Computed values

Formula & Symmetry & System & Functional & Remark & Result \\
\hline
ordered Sn$_{0.5}$Ge$_{0.5}$O$_{2}$ & P2/c & - & PBE & - & calculated lowest direct bandgap 1.289 eV \\
(010)-oriented TiHf$_{2}$CN$_{2}$ surface & Imm2 & 11.3 Å thick film & PBE & - & mean density of states in a window of roughly ±0.2 eV centred on E$_{F}$ 0.364 states/eV per atom \\
AlGaInSb$_{3}$ & P1 & Ga$_\text{In}^{0}$ defect (site 2 of 2), 24-atom supercell, referenced to the pure elements & PBEsol & - & formation energy -0.09 eV \\
Hg$_{5}$CdS$_{5}$Se & P3m1 & - & LDA & doubtful: it includes the strain energy of another functional's geometry & E$_{form}$ -0.33 eV per atom \\
Bi$_{2}$S$_{3}$ & R$\bar{3}$m & nanosheet, 2-layer & LDA & - & IP 6.33 eV \\
AlGa$_{5}$P$_{6}$ & Pm & V$_\text{Ga}^{0}$ defect (site 5 of 5), 24-atom supercell & PBEsol & - & average outward relaxation of the first-neighbor shell around the defect -0.114 angstrom; largest host-atom relaxation distance 0.163 angstrom \\
AlScO$_{3}$ & R3c & - & PBE & - & minimum optical phonon frequency ω$_{min}$ at the Γ point (imaginary modes negative) 227.8 cm^-1; average high-frequency dielectric constant 4.193; static refractive index n(0) averaged over directions 2.048; birefringence n$_{∥}$ − n$_{⊥}$ relative to the optic axis -0.061 \\
(11$\bar{2}$0)-oriented SnGa$_{4}$Ba surface & P3m1 & 7.1 Å thick film & r2SCAN & doubtful: it includes the strain energy of another functional's geometry & surface energy per unit area 0.43 J m⁻² \\
AgAu & - & slab cut parallel to the (11$\bar{2}$0) plane, slab thickness ca. 9 Å, Miller indices {110} in the underlying cubic lattice, Cd substitution at the outermost Ag positions & PBEsol & - & mean density of states in a window of roughly ±0.2 eV centred on E$_{F}$ 0.329 states/eV per atom \\
B2 CuSc & Pm$\bar{3}$m & V$_\text{Sc}^{0}$ defect, 32-atom supercell & PBE & - & average outward relaxation of the first-neighbor shell around the defect 0.121 angstrom; largest host-atom relaxation distance 0.130 angstrom \\
In3NPAs & Imm2 & neutral In vacancy (next to 2 N and 2 P), 30-atom cell, from the pure elements & PBEsol & - & formation energy 3.42 eV \\
CaCsH$_{3}$ & R$\bar{3}$m & V$_\text{Cs}^{0}$ defect, -1% biaxial epitaxial strain on (111) (ordered-phase indexing), 45-atom simulation cell, elemental phases as reference & PW91 & doubtful: it includes the strain energy of another functional's geometry & formation energy 3.78 eV \\
(010)-oriented NbTaVC$_{3}$ surface & Imm2 & 8.8 Å thick film & PBE & - & surface energy per unit area 1.33 J m⁻² \\
(11$\bar{2}$0)-oriented WHfC surface & P3m1 & 4.7 Å thick film & PBE & - & surface energy per unit area 2.84 J m⁻² \\
NiFe$_{2}$Mn & P4mm & - & r2SCAN & - & mean density of states in a window of roughly ±0.4 eV centred on E$_{F}$ 0.662 states/eV per atom; spin polarization ratio near the Fermi energy -54.63 %; largest on-site spin moment 3.508 Bohr magnetons \\
Bi$_{3}$TeSe$_{2}$ & P3m1 & V$_\text{Bi}^{0}$ defect (site 6 of 6), 36-atom supercell & rev-vdW-DF2 & - & average outward relaxation of the first-neighbor shell around the defect 0.097 angstrom; largest host-atom relaxation distance 0.173 angstrom \\